Computed values

Compound  System  Theory  Remark  Result
amorphous 2:1:3 indium-gallium-zinc oxide  Zn atom (bonded to 4 O and 1 H; to 4 O without the defect; 2.08 Å from the defect) at interstitial H (charge -1; as H on metal; nearest metals Zn at 1.9 Å, In at 1.9 Å, Zn at 2.1 Å, Zn at 2.2 Å and In at 3.4 Å)  LAK on r2SCAN geometries  such values missed their lab check; a learned potential made the glass; usually not the lowest form at this charge; includes a lasting rearrangement of the glass  C_Q (e²qQ/h) of ⁶⁷Zn -26.6 MHz
amorphous In-Zn-O with In:Zn = 1:2  Zn atom (bonded to 4 O; 3.18 Å from the defect) at interstitial H (charge -1; as a hydroxyl; nearest metals Zn at 2.5 Å, Zn at 2.6 Å, Zn at 2.7 Å, Zn at 2.8 Å and Zn at 2.9 Å)  HSE06 on r2SCAN geometries  such values missed their lab check; a learned potential made the glass; it may ionize in a larger cell; metals trap two of the electrons, and in HSE06 such forms are almost never as stable as charge +1; includes a lasting rearrangement of the glass  C_Q (e²qQ/h) of ⁶⁷Zn -3.9 MHz
amorphous Ga-Zn-O with Ga:Zn = 1:2  Zn atom (bonded to 4 O; 3.09 Å from the defect) at an O vacancy (charge 0; the missing O was bonded to 4 Zn; nearest metals Zn at 1.5 Å, Zn at 1.6 Å, Zn at 1.9 Å, Zn at 2.2 Å and Zn at 3.1 Å)  LAK on r2SCAN geometries  such values missed their lab check; a learned potential made the glass  C_Q (e²qQ/h) of ⁶⁷Zn 33.3 MHz
amorphous In-Zn-O with In:Zn = 1:3  Zn atom (bonded to 4 O; 3.80 Å from the defect) at interstitial H (charge +1; as a hydroxyl; nearest metals Zn at 2.3 Å, Zn at 2.4 Å, Zn at 2.5 Å, Zn at 2.8 Å and In at 3.3 Å)  r2SCAN meta-GGA  such values missed their lab check; a learned potential made the glass; includes a lasting rearrangement of the glass; the sign means little, as η is near 1  C_Q (e²qQ/h) of ⁶⁷Zn 24.2 MHz; asymmetry parameter of the nuclear quadrupole interaction 0.90